Relaxed structures from a DFT study of the etch step (*O)2SiF2 + HF(g) + NH3(g) → (*O)SiF3 + *OH + NH3(g) (HF breaking the Si-O back bond, with NH3 as the proton's relay) on α-quartz SiO2(0001) with 9.7 geminal silanols per nm²

They can include metastable forms and reference structures, such as a clean host or a free molecule. Learned potentials proposed many of the starting structures, and made any amorphous part.

A slab (F3H30NO82Si35), relaxed in r2SCAN+rVV10 with the first 56 atoms held:
151
Lattice="12.8783 0 0 -6.4392 11.153 0 0 0 27.5" pbc="T T F"
O 4.898 0.035 6
H 0.004 0.703 6.009
O 0.299 1.628 6
H 8.283 2.296 6.009
O 8.578 3.221 6
H 3.683 3.89 6.009
O 3.978 4.815 6
H -0.916 5.483 6.009
O -0.621 6.408 6
H 7.363 7.076 6.009
O 7.658 8.001 6
H 2.764 8.669 6.009
O 3.058 9.595 6
H -1.836 10.263 6.009
H 6.634 0.006 6.192
H 2.035 1.599 6.192
H 10.314 3.192 6.192
H 5.714 4.786 6.192
H 1.115 6.379 6.192
H -3.484 7.972 6.192
H 4.794 9.565 6.192
O 7.541 0.274 6.441
O 2.942 1.867 6.441
O -1.658 3.46 6.441
O 6.621 5.053 6.441
O 2.022 6.647 6.441
O -2.578 8.24 6.441
O 5.701 9.833 6.441
Si 4.106 0.968 7.098
Si -0.493 2.562 7.098
Si 7.786 4.155 7.098
Si 3.187 5.748 7.098
Si -1.413 7.341 7.098
Si 6.866 8.935 7.098
Si 2.267 10.528 7.098
O 9.677 0.513 7.697
O 5.077 2.107 7.697
O 0.478 3.7 7.697
O 8.757 5.293 7.697
O 4.157 6.887 7.697
O -0.442 8.48 7.697
O -5.042 10.073 7.697
O -0.869 1.538 8.291
O 7.41 3.131 8.291
O 2.81 4.724 8.291
O -1.789 6.317 8.291
O 6.49 7.911 8.291
O 1.891 9.504 8.291
O -2.709 11.097 8.291
Si 10.744 0.739 8.89
Si 6.144 2.333 8.89
Si 1.545 3.926 8.89
Si -3.054 5.519 8.89
Si 5.225 7.113 8.89
Si 0.625 8.706 8.89
Si -3.974 10.299 8.89
O 6.641 0.913 9.467
O 2.029 2.515 9.5
O 10.295 4.103 9.495
O 5.693 5.689 9.481
O 1.082 7.288 9.503
O -3.497 8.885 9.494
O 4.801 10.472 9.465
O 10.053 1.567 10.088
O 5.467 3.158 10.101
O 0.852 4.767 10.089
O 9.148 6.37 10.096
O 4.538 7.943 10.09
O -0.062 9.541 10.088
O -4.651 11.135 10.095
Si 1.734 1.475 10.702
Si 10.007 3.058 10.696
Si 5.42 4.657 10.693
Si 0.811 6.254 10.716
Si -3.761 7.862 10.717
Si 4.486 9.445 10.671
Si -0.099 11.038 10.674
O 4.868 0.123 11.293
O 0.269 1.679 11.343
O 8.54 3.266 11.34
O 3.017 9.685 11.286
O 3.961 4.846 11.358
O -0.62 6.474 11.435
O 7.678 8.114 11.414
O 7.439 0.108 11.835
O -1.746 3.271 11.835
O 6.556 4.903 11.815
O 1.968 6.475 11.826
O -2.617 8.104 11.836
O 5.597 9.666 11.823
O 2.855 1.69 11.856
Si 2.331 10.584 12.444
Si 4.182 1.002 12.455
Si -0.445 2.579 12.483
Si 7.854 4.203 12.465
Si 3.258 5.775 12.48
Si -1.342 7.411 12.547
Si 6.892 9.011 12.508
O 9.813 0.552 12.942
O 5.231 2.075 13.029
O 0.62 3.685 12.981
O 8.943 5.282 12.963
O 4.334 6.854 12.995
O -5.005 10.189 13.05
O -0.295 8.503 13.096
O 3.774 0.054 13.711
O 1.957 9.681 13.723
O -0.855 1.7 13.774
O 7.406 3.366 13.769
O 2.808 4.913 13.776
O -1.846 6.577 13.838
O 6.469 8.145 13.799
Si -3.924 10.37 14.212
Si 10.741 0.824 14.252
Si 6.189 2.438 14.29
Si 1.535 4.049 14.264
Si -3.018 5.552 14.278
Si 5.246 7.206 14.29
Si 0.708 8.85 14.333
O -2.153 4.3 14.844
F -3.437 8.98 14.765
O 4.941 10.676 14.932
O 6.957 1.214 14.997
O 2.265 2.772 14.97
O 6.029 5.953 14.957
O 1.422 7.555 15.003
H 10.309 3.452 15.111
H 4.497 9.838 15.146
H 6.613 0.309 15.205
H -0.345 4.74 15.226
H 5.62 5.088 15.165
H 7.917 6.103 15.239
H 0.978 6.71 15.202
H 8.903 1.591 15.277
O 9.862 1.765 15.268
H 4.325 3.157 15.304
O 5.277 3.343 15.311
O 0.615 4.921 15.29
H 3.348 7.821 15.307
O 4.302 8.022 15.34
H 1.748 2.071 15.38
O 8.873 6.139 15.433
O -0.037 9.824 15.383
F -4.573 11.099 15.46
H -0.579 9.462 16.152
H -3.769 7.458 16.755
H -4.277 8.931 17.296
F -1.333 8.958 17.315
H -2.406 8.609 17.372
N -3.615 8.183 17.464
H -3.8 7.793 18.379

A slab (F3H30NO82Si35), relaxed in r2SCAN+rVV10 with the first 56 atoms held:
151
Lattice="12.8783 0 0 -6.4392 11.153 0 0 0 27.5" pbc="T T F"
O 4.898 0.035 6
H 0.004 0.703 6.009
O 0.299 1.628 6
H 8.283 2.296 6.009
O 8.578 3.221 6
H 3.683 3.89 6.009
O 3.978 4.815 6
H -0.916 5.483 6.009
O -0.621 6.408 6
H 7.363 7.076 6.009
O 7.658 8.001 6
H 2.764 8.669 6.009
O 3.058 9.595 6
H -1.836 10.263 6.009
H 6.634 0.006 6.192
H 2.035 1.599 6.192
H 10.314 3.192 6.192
H 5.714 4.786 6.192
H 1.115 6.379 6.192
H -3.484 7.972 6.192
H 4.794 9.565 6.192
O 7.541 0.274 6.441
O 2.942 1.867 6.441
O -1.658 3.46 6.441
O 6.621 5.053 6.441
O 2.022 6.647 6.441
O -2.578 8.24 6.441
O 5.701 9.833 6.441
Si 4.106 0.968 7.098
Si -0.493 2.562 7.098
Si 7.786 4.155 7.098
Si 3.187 5.748 7.098
Si -1.413 7.341 7.098
Si 6.866 8.935 7.098
Si 2.267 10.528 7.098
O 9.677 0.513 7.697
O 5.077 2.107 7.697
O 0.478 3.7 7.697
O 8.757 5.293 7.697
O 4.157 6.887 7.697
O -0.442 8.48 7.697
O -5.042 10.073 7.697
O -0.869 1.538 8.291
O 7.41 3.131 8.291
O 2.81 4.724 8.291
O -1.789 6.317 8.291
O 6.49 7.911 8.291
O 1.891 9.504 8.291
O -2.709 11.097 8.291
Si 10.744 0.739 8.89
Si 6.144 2.333 8.89
Si 1.545 3.926 8.89
Si -3.054 5.519 8.89
Si 5.225 7.113 8.89
Si 0.625 8.706 8.89
Si -3.974 10.299 8.89
O 4.805 10.469 9.448
O 6.636 0.913 9.471
O 2.036 2.523 9.516
O 10.305 4.097 9.474
O 5.685 5.689 9.485
O 1.101 7.303 9.532
O -3.503 8.882 9.488
O 10.04 1.561 10.083
O 5.475 3.159 10.105
O 0.846 4.775 10.08
O 9.146 6.364 10.098
O 4.534 7.943 10.09
O -0.066 9.544 10.085
O -4.652 11.138 10.092
Si 1.73 1.472 10.708
Si 9.99 3.06 10.672
Si 5.42 4.657 10.698
Si 0.813 6.253 10.731
Si -3.773 7.86 10.713
Si 4.485 9.45 10.658
Si -0.109 11.038 10.676
O 4.856 0.113 11.294
O 0.255 1.681 11.325
O 8.523 3.3 11.295
O 3.015 9.707 11.266
O 3.961 4.827 11.372
O -0.619 6.493 11.437
O 7.661 8.111 11.398
O 7.426 0.111 11.844
O -1.778 3.264 11.823
O 6.547 4.919 11.827
O -2.629 8.107 11.828
O 5.59 9.683 11.807
O 2.838 1.668 11.882
O 1.951 6.42 11.876
Si 7.862 4.223 12.448
Si 2.332 10.594 12.432
Si 4.157 0.954 12.476
Si -0.471 2.581 12.457
Si 3.251 5.721 12.515
Si -1.36 7.418 12.55
Si 6.886 9.024 12.492
O 9.795 0.573 12.947
O 0.579 3.711 12.933
O 8.946 5.287 12.973
O -5.007 10.195 13.024
O 5.209 2.03 13.058
O 4.309 6.795 13.061
O -0.33 8.529 13.106
O 7.419 3.326 13.716
O 1.97 9.673 13.701
O -2.68 11.146 13.719
O -0.852 1.703 13.759
O 2.818 4.799 13.796
O -1.852 6.581 13.834
O 6.436 8.164 13.775
Si 10.74 0.833 14.249
Si 1.452 4.044 14.246
Si -3.948 10.311 14.232
Si 6.179 2.467 14.277
Si -3.01 5.544 14.299
Si 5.238 7.233 14.32
Si 0.696 8.882 14.314
F -3.545 8.872 14.699
O -2.09 4.291 14.789
H 4.342 3.557 14.873
O 4.94 10.684 14.916
O 2.001 2.709 15.012
O 6.048 6.032 15.036
O 1.385 7.598 15.023
H 1.409 1.95 15.086
H 10.375 3.465 15.116
H 4.506 9.843 15.144
H 6.658 0.36 15.213
O 6.874 1.331 15.172
O 5.234 3.437 15.232
H -0.385 4.819 15.189
O 0.579 5.013 15.218
H 5.687 5.149 15.232
H 0.949 6.733 15.165
H 8.926 1.641 15.313
O 9.888 1.778 15.283
H 7.999 6.212 15.345
H 3.321 7.876 15.288
O 4.275 8.073 15.337
O 0.019 9.927 15.347
F -4.655 11.088 15.413
O 8.935 6.026 15.514
H -0.88 9.904 15.773
F -2.182 10.355 16.476
H 3.193 1.919 16.628
H 4.136 0.26 16.802
H 4.771 2.073 17.007
N 3.948 1.501 17.17
H 3.705 1.549 18.152

A slab (F3H30NO82Si35), relaxed in r2SCAN+rVV10 with the first 56 atoms held:
151
Lattice="12.8783 0 0 -6.4392 11.153 0 0 0 27.5" pbc="T T F"
O 4.898 0.035 6
H 0.004 0.703 6.009
O 0.299 1.628 6
H 8.283 2.296 6.009
O 8.578 3.221 6
H 3.683 3.89 6.009
O 3.978 4.815 6
H -0.916 5.483 6.009
O -0.621 6.408 6
H 7.363 7.076 6.009
O 7.658 8.001 6
H 2.764 8.669 6.009
O 3.058 9.595 6
H -1.836 10.263 6.009
H 6.634 0.006 6.192
H 2.035 1.599 6.192
H 10.314 3.192 6.192
H 5.714 4.786 6.192
H 1.115 6.379 6.192
H -3.484 7.972 6.192
H 4.794 9.565 6.192
O 7.541 0.274 6.441
O 2.942 1.867 6.441
O -1.658 3.46 6.441
O 6.621 5.053 6.441
O 2.022 6.647 6.441
O -2.578 8.24 6.441
O 5.701 9.833 6.441
Si 4.106 0.968 7.098
Si -0.493 2.562 7.098
Si 7.786 4.155 7.098
Si 3.187 5.748 7.098
Si -1.413 7.341 7.098
Si 6.866 8.935 7.098
Si 2.267 10.528 7.098
O 9.677 0.513 7.697
O 5.077 2.107 7.697
O 0.478 3.7 7.697
O 8.757 5.293 7.697
O 4.157 6.887 7.697
O -0.442 8.48 7.697
O -5.042 10.073 7.697
O -0.869 1.538 8.291
O 7.41 3.131 8.291
O 2.81 4.724 8.291
O -1.789 6.317 8.291
O 6.49 7.911 8.291
O 1.891 9.504 8.291
O -2.709 11.097 8.291
Si 10.744 0.739 8.89
Si 6.144 2.333 8.89
Si 1.545 3.926 8.89
Si -3.054 5.519 8.89
Si 5.225 7.113 8.89
Si 0.625 8.706 8.89
Si -3.974 10.299 8.89
O 6.639 0.913 9.47
O 2.036 2.522 9.515
O 10.296 4.1 9.487
O 5.688 5.689 9.482
O 1.096 7.295 9.511
O -3.501 8.883 9.489
O 4.803 10.47 9.455
O 10.045 1.566 10.085
O 5.475 3.159 10.105
O 0.845 4.771 10.082
O 9.144 6.367 10.096
O 4.532 7.943 10.087
O -0.061 9.54 10.088
O -4.651 11.137 10.092
Si 1.733 1.471 10.707
Si 9.999 3.061 10.689
Si 5.424 4.659 10.697
Si 0.812 6.255 10.718
Si -3.773 7.861 10.713
Si 4.482 9.447 10.661
Si -0.106 11.036 10.675
O 4.857 0.11 11.284
O 0.26 1.677 11.33
O 8.539 3.289 11.337
O 3.009 9.701 11.267
O 3.965 4.835 11.37
O -0.619 6.493 11.426
O 7.661 8.116 11.399
O 7.425 0.107 11.845
O -1.756 3.269 11.828
O 6.558 4.92 11.818
O 1.957 6.446 11.847
O -2.631 8.106 11.831
O 5.583 9.673 11.816
O 2.843 1.667 11.879
Si 2.331 10.589 12.435
Si 4.164 0.952 12.468
Si -0.456 2.575 12.469
Si 7.86 4.226 12.47
Si 3.256 5.754 12.495
Si -1.356 7.416 12.542
Si 6.884 9.02 12.497
O 9.799 0.564 12.945
O 5.218 2.023 13.049
O 0.61 3.684 12.958
O 8.941 5.293 12.995
O 4.315 6.84 13.019
O -5.018 10.201 13.026
O -0.327 8.53 13.096
O 7.391 3.358 13.748
O 1.969 9.668 13.706
O -2.672 11.139 13.709
O -0.851 1.692 13.763
O 2.814 4.869 13.79
O -1.833 6.575 13.828
O 6.45 8.152 13.783
Si 10.741 0.825 14.249
Si -3.953 10.326 14.224
Si 6.181 2.441 14.283
Si 1.494 4.054 14.255
Si -2.995 5.549 14.306
Si 5.238 7.221 14.3
Si 0.701 8.862 14.309
F -3.566 8.893 14.716
O -2.087 4.287 14.795
O 4.935 10.673 14.918
O 2.139 2.757 15.015
H 4.282 3.32 15.036
O 6.022 5.981 14.983
O 1.389 7.571 15.002
O 6.932 1.281 15.104
H 1.611 1.956 15.12
H 10.374 3.46 15.113
H 4.499 9.833 15.142
H 6.679 0.324 15.191
H -0.37 4.781 15.199
O 0.591 4.98 15.244
H 5.622 5.123 15.204
H 0.951 6.71 15.159
H 8.919 1.625 15.292
O 9.881 1.771 15.276
O 5.218 3.336 15.287
H 3.331 7.847 15.288
O 4.284 8.046 15.337
H 8.031 6.222 15.363
O 0.023 9.891 15.36
F -4.636 11.141 15.398
O 8.972 6.064 15.527
H -0.87 9.845 15.786
F -2.192 10.297 16.519
H 4.177 0.153 16.89
H 3.192 1.841 16.982
H 4.809 2.026 17.038
N 4.046 1.428 17.346
H 4.003 1.449 18.357

A slab (F3H30NO82Si35), relaxed in r2SCAN+rVV10 with the first 56 atoms held:
151
Lattice="12.8783 0 0 -6.4392 11.153 0 0 0 27.5" pbc="T T F"
O 4.898 0.035 6
H 0.004 0.703 6.009
O 0.299 1.628 6
H 8.283 2.296 6.009
O 8.578 3.221 6
H 3.683 3.89 6.009
O 3.978 4.815 6
H -0.916 5.483 6.009
O -0.621 6.408 6
H 7.363 7.076 6.009
O 7.658 8.001 6
H 2.764 8.669 6.009
O 3.058 9.595 6
H -1.836 10.263 6.009
H 6.634 0.006 6.192
H 2.035 1.599 6.192
H 10.314 3.192 6.192
H 5.714 4.786 6.192
H 1.115 6.379 6.192
H -3.484 7.972 6.192
H 4.794 9.565 6.192
O 7.541 0.274 6.441
O 2.942 1.867 6.441
O -1.658 3.46 6.441
O 6.621 5.053 6.441
O 2.022 6.647 6.441
O -2.578 8.24 6.441
O 5.701 9.833 6.441
Si 4.106 0.968 7.098
Si -0.493 2.562 7.098
Si 7.786 4.155 7.098
Si 3.187 5.748 7.098
Si -1.413 7.341 7.098
Si 6.866 8.935 7.098
Si 2.267 10.528 7.098
O 9.677 0.513 7.697
O 5.077 2.107 7.697
O 0.478 3.7 7.697
O 8.757 5.293 7.697
O 4.157 6.887 7.697
O -0.442 8.48 7.697
O -5.042 10.073 7.697
O -0.869 1.538 8.291
O 7.41 3.131 8.291
O 2.81 4.724 8.291
O -1.789 6.317 8.291
O 6.49 7.911 8.291
O 1.891 9.504 8.291
O -2.709 11.097 8.291
Si 10.744 0.739 8.89
Si 6.144 2.333 8.89
Si 1.545 3.926 8.89
Si -3.054 5.519 8.89
Si 5.225 7.113 8.89
Si 0.625 8.706 8.89
Si -3.974 10.299 8.89
O 4.787 10.465 9.443
O 6.648 0.915 9.465
O 2.024 2.512 9.496
O 10.293 4.096 9.481
O 5.703 5.7 9.509
O 1.106 7.305 9.538
O -3.509 8.877 9.475
O 10.044 1.56 10.089
O 5.477 3.164 10.101
O 0.863 4.771 10.089
O 9.138 6.363 10.097
O 4.55 7.953 10.1
O -0.064 9.543 10.083
O -4.674 11.13 10.081
Si 1.698 1.465 10.686
Si 9.983 3.057 10.678
Si 5.434 4.655 10.71
Si 0.825 6.248 10.732
Si -3.776 7.865 10.709
Si 4.526 9.461 10.679
Si -0.116 11.04 10.665
O 4.84 0.124 11.248
O 0.216 1.694 11.283
O 8.517 3.274 11.315
O 3.064 9.706 11.335
O 3.969 4.839 11.371
O -0.612 6.454 11.432
O 7.685 8.128 11.433
O 7.422 0.102 11.836
O -1.796 3.274 11.838
O -2.591 8.106 11.777
O 5.661 9.744 11.779
O 2.793 1.671 11.86
O 6.539 4.868 11.878
O 1.956 6.423 11.89
Si 4.106 0.934 12.433
Si -0.48 2.578 12.439
Si 7.851 4.154 12.495
Si 3.262 5.726 12.516
Si -1.358 7.399 12.518
Si 6.96 9.114 12.517
Si 2.33 10.612 12.45
O 0.58 3.701 12.918
O 9.757 0.614 12.988
O 5.137 2.065 12.972
O 8.928 5.2 13.063
O 4.314 6.781 13.101
O -0.308 8.502 13.063
O -4.928 10.253 13.053
O -0.844 1.697 13.744
O 7.388 3.196 13.731
O 1.93 9.733 13.746
O -2.663 11.129 13.675
O 2.828 4.767 13.783
O -1.861 6.58 13.808
O 6.398 8.259 13.768
Si 6 2.545 14.238
Si 1.444 4.033 14.231
Si 10.74 0.862 14.263
Si -2.983 5.537 14.335
Si 5.244 7.307 14.328
Si 0.663 8.893 14.294
F -3.761 8.634 14.4
Si -3.854 10.237 14.369
H 4.274 3.921 14.587
O -2.015 4.326 14.84
H 1.402 1.877 14.938
O 1.932 2.686 15.024
O 4.879 10.729 14.992
O 5.084 3.642 15.054
O 6.073 6.15 15.099
O 1.354 7.645 15.059
H 4.475 9.855 15.149
H 6.394 0.449 15.203
H 10.474 3.483 15.156
H -0.361 4.842 15.192
O 0.606 5.041 15.193
H 5.709 5.259 15.25
H 0.95 6.758 15.159
H 8.969 1.83 15.271
O 9.932 1.866 15.293
H 3.296 7.926 15.269
O 4.244 8.141 15.321
O -0.143 9.913 15.29
F -4.833 11.131 15.312
O 6.343 1.425 15.359
H 8.09 6.31 15.405
H -1.1 9.788 15.443
O 8.991 6.001 15.58
F -2.795 10.146 15.818
H 3.187 2.019 16.204
H 3.651 0.422 16.518
H 4.796 1.636 16.506
N 3.822 1.428 16.769
H 3.667 1.594 17.757

A slab (F3H27O82Si35), relaxed in r2SCAN+rVV10 with the first 56 atoms held:
147
Lattice="12.8783 0 0 -6.4392 11.153 0 0 0 27.5" pbc="T T F"
O 4.898 0.035 6
H 0.004 0.703 6.009
O 0.299 1.628 6
H 8.283 2.296 6.009
O 8.578 3.221 6
H 3.683 3.89 6.009
O 3.978 4.815 6
H -0.916 5.483 6.009
O -0.621 6.408 6
H 7.363 7.076 6.009
O 7.658 8.001 6
H 2.764 8.669 6.009
O 3.058 9.595 6
H -1.836 10.263 6.009
H 6.634 0.006 6.192
H 2.035 1.599 6.192
H 10.314 3.192 6.192
H 5.714 4.786 6.192
H 1.115 6.379 6.192
H -3.484 7.972 6.192
H 4.794 9.565 6.192
O 7.541 0.274 6.441
O 2.942 1.867 6.441
O -1.658 3.46 6.441
O 6.621 5.053 6.441
O 2.022 6.647 6.441
O -2.578 8.24 6.441
O 5.701 9.833 6.441
Si 4.106 0.968 7.098
Si -0.493 2.562 7.098
Si 7.786 4.155 7.098
Si 3.187 5.748 7.098
Si -1.413 7.341 7.098
Si 6.866 8.935 7.098
Si 2.267 10.528 7.098
O 9.677 0.513 7.697
O 5.077 2.107 7.697
O 0.478 3.7 7.697
O 8.757 5.293 7.697
O 4.157 6.887 7.697
O -0.442 8.48 7.697
O -5.042 10.073 7.697
O -0.869 1.538 8.291
O 7.41 3.131 8.291
O 2.81 4.724 8.291
O -1.789 6.317 8.291
O 6.49 7.911 8.291
O 1.891 9.504 8.291
O -2.709 11.097 8.291
Si 10.744 0.739 8.89
Si 6.144 2.333 8.89
Si 1.545 3.926 8.89
Si -3.054 5.519 8.89
Si 5.225 7.113 8.89
Si 0.625 8.706 8.89
Si -3.974 10.299 8.89
O 6.627 0.912 9.48
O 2.049 2.524 9.513
O 10.297 4.107 9.5
O 5.705 5.695 9.481
O 1.086 7.29 9.506
O -3.483 8.888 9.484
O 4.797 10.469 9.463
O 10.05 1.57 10.085
O 5.479 3.164 10.102
O 0.856 4.765 10.09
O 9.141 6.385 10.093
O 4.502 7.933 10.072
O -0.067 9.538 10.088
O -4.655 11.139 10.086
Si 1.741 1.471 10.703
Si 9.998 3.06 10.696
Si 5.435 4.663 10.693
Si 0.831 6.251 10.718
Si -3.739 7.88 10.721
Si 4.443 9.432 10.65
Si -0.127 11.032 10.681
O 2.963 9.7 11.232
O 4.837 0.101 11.298
O 0.261 1.693 11.307
O 8.537 3.278 11.34
O 3.975 4.846 11.354
O -0.59 6.457 11.455
O 7.739 8.216 11.458
O -1.758 3.267 11.842
O 6.57 4.925 11.813
O 1.987 6.472 11.827
O -2.567 8.099 11.809
O 5.515 9.612 11.833
O 7.395 0.094 11.862
O 2.83 1.653 11.895
Si 2.313 10.581 12.42
Si 4.151 0.947 12.486
Si -0.447 2.578 12.46
Si 7.858 4.217 12.474
Si 3.274 5.765 12.484
Si 6.861 9.057 12.523
Si -1.33 7.39 12.552
O 9.79 0.554 12.917
O 0.617 3.667 12.985
O 8.953 5.277 12.993
O 4.336 6.844 13.015
O -5.203 10.382 13.046
O 5.2 2.028 13.057
O -0.299 8.497 13.129
H -5.814 11.042 13.407
O -0.823 1.62 13.714
O 7.385 3.354 13.749
O 1.998 9.649 13.701
O -2.638 11.12 13.728
O 2.821 4.877 13.762
O -1.834 6.568 13.843
O 6.475 8.141 13.788
Si 10.741 0.793 14.216
Si 6.184 2.423 14.287
Si 1.544 4.028 14.258
Si -2.99 5.527 14.307
Si 5.27 7.199 14.296
Si 0.777 8.787 14.304
F -3.71 8.825 14.532
O -2.072 4.265 14.784
Si -3.454 10.338 14.839
O 4.958 10.631 14.846
O 1.486 7.483 14.946
O 7.001 1.213 14.979
O 2.254 2.747 14.977
O 6.045 5.943 14.956
H 10.389 3.444 15.115
H 1.042 6.632 15.145
H 4.534 9.793 15.109
H 6.677 0.317 15.205
H -0.33 4.74 15.211
H 5.635 5.092 15.195
H 8.941 1.598 15.266
O 9.906 1.732 15.26
H 4.328 3.134 15.315
O 5.282 3.302 15.334
O 0.633 4.919 15.278
H 3.382 7.798 15.324
O 4.329 8.025 15.347
H 1.72 2.08 15.421
H 8.026 6.157 15.369
O 0.109 9.76 15.433
O 8.974 6.036 15.528
F -4.674 11.118 15.467
H -0.746 9.563 15.832
F -2.472 10.251 16.094

A slab (F3H27O82Si35), relaxed in r2SCAN+rVV10 with the first 56 atoms held:
147
Lattice="12.8783 0 0 -6.4392 11.153 0 0 0 27.5" pbc="T T F"
O 4.898 0.035 6
H 0.004 0.703 6.009
O 0.299 1.628 6
H 8.283 2.296 6.009
O 8.578 3.221 6
H 3.683 3.89 6.009
O 3.978 4.815 6
H -0.916 5.483 6.009
O -0.621 6.408 6
H 7.363 7.076 6.009
O 7.658 8.001 6
H 2.764 8.669 6.009
O 3.058 9.595 6
H -1.836 10.263 6.009
H 6.634 0.006 6.192
H 2.035 1.599 6.192
H 10.314 3.192 6.192
H 5.714 4.786 6.192
H 1.115 6.379 6.192
H -3.484 7.972 6.192
H 4.794 9.565 6.192
O 7.541 0.274 6.441
O 2.942 1.867 6.441
O -1.658 3.46 6.441
O 6.621 5.053 6.441
O 2.022 6.647 6.441
O -2.578 8.24 6.441
O 5.701 9.833 6.441
Si 4.106 0.968 7.098
Si -0.493 2.562 7.098
Si 7.786 4.155 7.098
Si 3.187 5.748 7.098
Si -1.413 7.341 7.098
Si 6.866 8.935 7.098
Si 2.267 10.528 7.098
O 9.677 0.513 7.697
O 5.077 2.107 7.697
O 0.478 3.7 7.697
O 8.757 5.293 7.697
O 4.157 6.887 7.697
O -0.442 8.48 7.697
O -5.042 10.073 7.697
O -0.869 1.538 8.291
O 7.41 3.131 8.291
O 2.81 4.724 8.291
O -1.789 6.317 8.291
O 6.49 7.911 8.291
O 1.891 9.504 8.291
O -2.709 11.097 8.291
Si 10.744 0.739 8.89
Si 6.144 2.333 8.89
Si 1.545 3.926 8.89
Si -3.054 5.519 8.89
Si 5.225 7.113 8.89
Si 0.625 8.706 8.89
Si -3.974 10.299 8.89
O 6.615 0.915 9.491
O 2.022 2.505 9.481
O 10.292 4.105 9.497
O 5.69 5.689 9.475
O 1.08 7.287 9.509
O -3.47 8.88 9.455
O 4.802 10.486 9.502
O 10.03 1.571 10.074
O 5.463 3.17 10.087
O 0.835 4.75 10.08
O 9.142 6.378 10.088
O 4.572 7.953 10.106
O -0.063 9.542 10.087
O -4.628 11.126 10.116
Si 1.757 1.477 10.698
Si 9.994 3.058 10.693
Si 5.416 4.662 10.692
Si 0.78 6.235 10.701
Si -3.74 7.878 10.69
Si 4.524 9.447 10.71
Si -0.09 11.03 10.7
O 3.948 4.851 11.339
O 4.903 0.088 11.395
O 0.296 1.664 11.356
O 8.539 3.291 11.354
O -0.669 6.434 11.384
O 7.717 8.195 11.38
O 3.059 9.65 11.352
O 7.488 0.098 11.821
O 2.899 1.735 11.817
O -1.749 3.245 11.823
O 6.553 4.929 11.811
O 1.902 6.42 11.847
O -2.602 8.117 11.808
O 5.644 9.68 11.861
Si 4.242 1.109 12.452
Si -0.443 2.572 12.473
Si 7.868 4.262 12.465
Si 3.207 5.727 12.476
Si -1.342 7.398 12.499
Si 6.893 8.932 12.55
Si 2.358 10.581 12.474
O 5.324 2.251 12.853
O 8.96 5.348 12.936
O 9.846 0.542 12.969
O 0.595 3.705 12.959
O 4.207 6.838 13.035
O -0.243 8.473 12.989
O -5.052 9.954 13.429
O 6.437 7.879 13.664
O -0.832 1.714 13.784
O 7.439 3.457 13.802
O 2.803 4.827 13.764
O -1.822 6.619 13.828
O 1.942 9.715 13.775
O 3.886 0.352 13.853
Si 6.213 2.483 14.199
Si 10.781 0.824 14.272
Si 1.494 4.031 14.258
Si -3.028 5.625 14.276
Si 5.172 7.122 14.302
Si 0.681 8.834 14.269
H 3.314 0.901 14.408
O 6.98 1.202 14.817
O -2.177 4.35 14.827
O 5.022 10.684 14.931
O 2.167 2.721 14.976
O 5.872 5.869 15.032
O 1.39 7.578 15.005
Si -4.619 9.835 14.969
H 6.564 0.351 15.06
H 10.286 3.512 15.112
F -3.187 9.198 15.131
H 4.301 3.078 15.249
H -0.371 4.764 15.217
H 5.48 5.001 15.237
H 0.955 6.728 15.202
H -1.17 9.656 15.232
H 4.601 9.837 15.169
H 8.935 1.585 15.266
O 9.893 1.747 15.294
O 5.254 3.24 15.294
O 0.594 4.924 15.281
H 7.951 6.183 15.334
H 3.36 7.92 15.306
O 4.32 8.08 15.318
O -0.212 9.773 15.273
O 8.91 6.293 15.402
H 1.599 2.126 15.477
F 1.867 0.121 15.628
F 7.316 9.012 15.906
